First-principles data

Co₅Mo (space group R-3c) was studied in N12, where its DOS near E_F (about ±0.4 eV) equals 1.410 states/eV per atom, its near-E_F spin polarization equals -28.61 % and its highest spin moment of any atom equals 1.054 Bohr magnetons. Within HISS, the AlAu₂Pd₂ (001) surface (space group I4/mmm) (thickness t = 9.0 Å) is found to have a DOS near E_F (about ±0.2 eV) of 0.226 states/eV per atom. Within DFT (PBEsol), Te_{As} (site 2 of 3) in AlGa₄P₂As₃ (space group Imm2) (site fraction 1/15) (remark: doubtful) is found to have a ΔE_sub of 0.99 eV. the SnAl₂Sr₃Ge (100) surface (space group Imm2) (thickness t = 6.5 Å) was studied in DFT (PBEsol), where its DOS near E_F (about ±0.2 eV) equals 0.603 states/eV per atom. Within DFT (PBEsol), the AlFeMn (100) surface (space group P4/nmm) (thickness t = 4.2 Å) is found to have a specific surface energy of 2.71 J m-2. Within r2SCAN meta-GGA, In_{Hg} in Zn₃HgS₄ (space group P-43m) (site fraction 1/4) is found to have a lattice parameter a of 5.545 angstrom, a mean distance between the dopant and its 4 nearest neighbours of 2.507 angstrom and a volumetric strain based on volume per atom of 1.356 %. LaBiO2Te (space group I4mm) was studied in BEEF-vdW, where its electron band mass equals 0.19 m_0. IrMnBaAs₂ (space group I-4m2) was studied in r2SCAN meta-GGA (remark: not the ground state), where its lattice parameter a equals 4.045 angstrom and its unit cell dimension c equals 13.28 angstrom. GaIn₂La₃ (space group P-3m1) was studied in HSE06 hybrid DFT (remark: doubtful: it includes the strain energy of another functional's geometry), where its E_f equals -0.62 eV/atom. Within r2SCAN meta-GGA, the (110) surface of Fe5Pt2PdNi2 (space group P4/mmm) (5.6 Å film) is found to have a calculated electronic band gap of 0.00 eV. the PdY₂Ge (010) surface (space group Amm2) (thickness t = 5.8 Å) was studied in DFT (PBEsol), where its work function Φ equals 3.64 eV. Within r2SCAN meta-GGA, Sn3SiO8 (space group Immm) is found to have an elastic Debye temperature θ_D of 596.5 K. Au₃Pt₂Y₃ (space group P31m) was studied in HISS, where its DOS near E_F (about ±0.4 eV) equals 0.449 states/eV per atom. molybdenum dichloride dioxide (space group Cc) was studied in r2SCAN+rVV10 (remark: doubtful), where its electron band mass equals 1.36 m_0. Within DFT (PBEsol), Zn₂Hg₂Be₄Te₅Se₃ (space group Cm) is found to have an average volume per atom of 24.4 Å3/atom. Within HSE06 hybrid DFT, Se_{S} in HgAg₂GeSTe₃ (space group Cm) (site fraction 1/4) is found to have a ΔE_sub of -0.02 eV.